BeCd7S6Se2 (space group P3m1) by DFT (PBEsol) -> formation energy per atom -0.61 eV atom⁻¹
intermetallic TaAu5 (space group P4/mmm) by OFR2 -> formation energy per atom -0.06 eV atom⁻¹
tantalum nickel silicide TaNi2Si2 (space group I4/mmm) by SCAN (remark: doubtful: it includes the strain energy of another functional's geometry) -> formation energy per atom -0.50 eV atom⁻¹
tantalum niobium molybdenum carbide TaNb2MoC4 (space group P1), P1 order by PET-MAD-S 1.6 (machine-learned potential) -> formation energy per atom -0.52 eV atom⁻¹
ordered Hg0.8Zn0.2Te (space group R-3m) by PET-OMat-S (machine-learned potential) -> formation energy per atom -0.03 eV atom⁻¹
CaCsClBr2 (space group Cmcm) by DFT (PBEsol) -> formation energy per atom -2.20 eV atom⁻¹
strontium lead telluride SrPb2Te3 (space group P-3m1) by rVV10+SOC -> formation energy per atom -0.78 eV atom⁻¹
tin mercury sulfide Sn2HgS3 (space group I4/mmm) by DFT-LDA -> formation energy per atom -0.42 eV atom⁻¹
vanadium rhenium carbide V2Re2C3 (space group C2/m) by r2SCAN meta-GGA -> formation energy per atom -0.18 eV atom⁻¹
Ca2OSe (space group P4/nmm) by MS1 -> formation energy per atom -2.52 eV atom⁻¹
ZrTiCu (space group Cmmm) by PET-OMat-S (machine-learned potential) -> formation energy per atom -0.09 eV atom⁻¹
intermetallic PuPt5 (space group R3m) by rVV10 (remark: doubtful: it includes the strain energy of another functional's geometry) -> formation energy per atom -0.47 eV atom⁻¹; vs experiment: PuPt5 (phase not stated): formation enthalpy -265 kJ/mol, or -0.457 eV/atom (298 K, Knudsen effusion mass spectrometry)
zirconium(IV) sulfide (space group R-3m) by OFR2 (remark: doubtful: it includes the strain energy of another functional's geometry) -> formation energy per atom -1.71 eV atom⁻¹; vs experiment: ZrS2 (P-3m1): formation enthalpy -1.956 eV/atom (298 K)
Y6SiC2I6 (space group C2/m) by SevenNet-l3i5+D3(BJ) (machine-learned potential) -> formation energy per atom -1.26 eV atom⁻¹
A15 Nb3Ge (space group Pm-3n) by PET-OMat-S (machine-learned potential) -> formation energy per atom -0.29 eV atom⁻¹
niobium tetratelluride (space group P4/mcc) by AM05 (remark: doubtful: it includes the strain energy of another functional's geometry) -> formation energy per atom -0.34 eV atom⁻¹
iron cobalt nickel germanide Fe2CoNiGe8 (space group Immm) by HSE06 hybrid DFT (remark: doubtful: it includes the strain energy of another functional's geometry) -> formation energy per atom 0.17 eV atom⁻¹
titanium chromium nitride Ti4CrN5 (space group R-3m) by DFT (PBEsol) -> formation energy per atom -1.68 eV atom⁻¹
ordered PtS1.25Te0.75 (space group Pm) by PET-MAD-S 1.6 (machine-learned potential) (remark: doubtful: it includes the strain energy of another functional's geometry) -> formation energy per atom -0.43 eV atom⁻¹
In5GaP6 (space group P3m1) by PET-OMat-S (machine-learned potential) -> formation energy per atom -0.24 eV atom⁻¹
Sc4AlC2Pb (space group P-6m2) by DFT (PBEsol) -> formation energy per atom -0.57 eV atom⁻¹
NbHfCSi (space group P-3m1) by DFT (PBEsol) -> formation energy per atom -0.76 eV atom⁻¹
InAl4NP4 (space group R3m) by DFT (PBEsol) -> formation energy per atom -0.44 eV atom⁻¹
zinc gallium nitride Zn4Ga2N (space group I4_1/amd) by mBEEF (remark: doubtful: it includes the strain energy of another functional's geometry) -> formation energy per atom 0.23 eV atom⁻¹
iron copper silicide FeCuSi (space group Cmcm) by DFT-LDA (remark: doubtful: it includes the strain energy of another functional's geometry) -> formation energy per atom -0.20 eV atom⁻¹
niobium telluride Nb8Te3 (space group R-3m) by rev-vdW-DF2 -> formation energy per atom 0.20 eV atom⁻¹
Mo2V12SiGe (space group Fm-3) by PET-OMat-S (machine-learned potential) -> formation energy per atom -0.18 eV atom⁻¹
HfZrSi2O8 (space group P-42m) by SevenNet-l3i5 (machine-learned potential) -> formation energy per atom -2.56 eV atom⁻¹
Sb3AsSe3 (space group R-3m) by r²SCAN+D3(BJ) -> formation energy per atom -0.19 eV atom⁻¹
intermetallic VWRh10 (space group Imm2) by HSE06 hybrid DFT (remark: doubtful: it includes the strain energy of another functional's geometry) -> formation energy per atom -0.25 eV atom⁻¹
intermetallic Co6NiTa2Ti2 (space group P3m1) by r²SCAN+rVV10 -> formation energy per atom -0.06 eV atom⁻¹
C3H9IPb (space group P2_1/m) by r²SCAN+D3(BJ) -> formation energy per atom -0.14 eV atom⁻¹